DFT results

At the DFT-r2SCAN level, Cs$_{4}$Rb$_{3}$AgF$_{8}$ [C2/m] shows an electron effective mass at 12° from [10$\bar{1}$] of 0.62 m_e, a conduction-band effective mass along b of 0.65 m_e and an electron effective mass at 24° from [101] of 0.69 m_e. At the r²SCAN shifted to the HSE06 gap + SOC level, Cs3YBi2S6 [C2/m] shows a calculated blueshift of the absorption onset from the bandgap of 0.29 eV, a direct absorption onset at α = 10 μm⁻¹ of 2.58 eV, a direct contribution to the absorption coefficient at 589 nm of 0.00 per μm and a theoretical maximum power conversion efficiency of a 0.5 μm thick solar cell from direct absorption of 13.8 %. At the DFT-r2SCAN level, Sc4RuPt3 [P4/mmm] shows an imaginary part of the dielectric constant due to interband transitions at 0.5 eV of 59, an imaginary part of the dielectric constant due to interband transitions at 0.75 eV of 30, an imaginary part of the dielectric constant due to interband transitions at 1 eV of 21, an imaginary part of the dielectric constant due to interband transitions at 1.25 eV of 22, an imaginary part of the dielectric constant due to interband transitions at 1.5 eV of 15 and an imaginary part of the dielectric constant due to interband transitions at 2 eV of 8.3. According to DFT-HSE06, Sr$_{2}$CeThN$_{4}$ [P2/m] has a calculated smallest direct band-gap energy E$_{g}$,dir of 1.81 eV, a calculated band gap with SOC of 1.52 eV and a calculated E$_{g}$^dir (with SOC) of 1.52 eV.